Simulation summary

BiSc2LaO6 in R3, rhombohedral
functional: r2SCAN+D3(BJ)-ATM
enthalpy of formation: -3.22 eV/atom

SnSi4Ge5 in Cm, monoclinic
functional: PBE
enthalpy of formation: 0.05 eV/atom

LiGaS2 (lithium thiogallate) in Pmmm, orthorhombic
functional: PBE+D3(BJ)
remark: doubtful: it includes the strain energy of another functional's geometry
enthalpy of formation: -0.71 eV/atom

ZrSiO4 (zirconium silicate) in C2, monoclinic
functional: SevenNet-0 (machine-learned potential)
enthalpy of formation: -3.00 eV/atom
observed: ZrSiO4 (phase not stated): formation enthalpy -2036 kJ/mol (298 K)

PtTiS4 in C2/m, monoclinic
functional: r2SCAN
remark: doubtful: it includes the strain energy of another functional's geometry
enthalpy of formation: -0.92 eV/atom

In5P3As2 in R3m, rhombohedral
functional: PBE
remark: doubtful: it includes the strain energy of another functional's geometry
enthalpy of formation: -0.21 eV/atom

Ga2TeSe in P-6m2, hexagonal
functional: PBEsol+D3
remark: doubtful: it includes the strain energy of another functional's geometry
enthalpy of formation: -0.42 eV/atom

HfTiSe4 in Imma, orthorhombic
functional: PBE
enthalpy of formation: -1.26 eV/atom

Ti3Mo3C4Si2 in P-3m1
functional: revPBE
remark: doubtful: it includes the strain energy of another functional's geometry
enthalpy of formation: -0.54 eV/atom

Zn2Cd5S7 in R3m, rhombohedral
functional: r2SCAN
remark: doubtful: it includes the strain energy of another functional's geometry
enthalpy of formation: -0.82 eV/atom

CoPdNiSi6 in P3m1
functional: MACE-MPA-0 (machine-learned potential)
enthalpy of formation: -0.34 eV/atom

GaScN2 in P3m1, trigonal
functional: PBEsol
enthalpy of formation: -1.12 eV/atom

CdHfO3 in C2/m
functional: LDA
enthalpy of formation: -2.82 eV/atom

Ba2VNbO6 in P4/mmm
functional: PBEsol
enthalpy of formation: -2.91 eV/atom

Cu4AgPt in Cm, monoclinic
functional: PBE
enthalpy of formation: -0.01 eV/atom

SnGe3S4 in Cm, monoclinic
functional: PBEsol
enthalpy of formation: -0.34 eV/atom

SnSi2CGe2 in P3m1
functional: LDA
remark: doubtful: it includes the strain energy of another functional's geometry
enthalpy of formation: 0.47 eV/atom

ZrS2 in I41/amd
functional: PET-OMat-S (machine-learned potential)
remark: doubtful: it includes the strain energy of another functional's geometry
enthalpy of formation: -1.45 eV/atom
observed: ZrS2 (P-3m1): formation enthalpy -135.3 kcal/mol (298 K)

CoNiSi4 in P4/mmm
functional: r2SCAN
enthalpy of formation: -0.43 eV/atom

FeNi3GaAl3 in P4mm
functional: SCAN
remark: doubtful: it includes the strain energy of another functional's geometry
enthalpy of formation: -0.54 eV/atom

Pb7S4Se3 in R-3m, rhombohedral
functional: PET-OMat-S (machine-learned potential)
enthalpy of formation: -0.56 eV/atom

SnPbSTe in C2/m, monoclinic
functional: PBEsol
remark: doubtful: it includes the strain energy of another functional's geometry
enthalpy of formation: -0.38 eV/atom

ZrGe3O8 in P2/c, monoclinic, P2/c ordering, 50% unlike pairs
functional: PBEsol
enthalpy of formation: -2.07 eV/atom

SnO2 (tin dioxide) in P3221, trigonal
functional: PBE
enthalpy of formation: -1.25 eV/atom
observed: SnO2 (tetragonal, P42/mnm): formation enthalpy -580.7 kJ/mol (298 K)

AlTa4GeC2 in P-6m2, hexagonal
functional: AM05
enthalpy of formation: -0.55 eV/atom

PdTe (palladium monotelluride) in R-3m, rhombohedral
functional: PBE
remark: doubtful: it includes the strain energy of another functional's geometry
enthalpy of formation: -0.28 eV/atom
observed: PdTe (kotulskite, P63/mmc): formation enthalpy -37.7 kJ/mol, or -0.195 eV/atom (298.15 K)

TaNbCN in P-6
functional: r2SCAN
remark: doubtful: it includes the strain energy of another functional's geometry
enthalpy of formation: -0.85 eV/atom

Sn3Ni5K2 in I4/mmm, tetragonal
functional: PBE
enthalpy of formation: -0.11 eV/atom

SnHgPb4S6 in P-3m1, trigonal
functional: SevenNet-l3i5 (machine-learned potential)
enthalpy of formation: -0.42 eV/atom

Zn4Te3Se in P-43m, cubic
functional: PET-OMat-S+D3(BJ) (machine-learned potential)
enthalpy of formation: -0.44 eV/atom

Mn3CdTe4 in P-3m1, trigonal
functional: r2SCAN+rVV10
remark: not the ground state; doubtful: it includes the strain energy of another functional's geometry
enthalpy of formation: -0.41 eV/atom

Hg3Zn3S3TeSe2 in P31m, trigonal
functional: AM05
enthalpy of formation: -0.47 eV/atom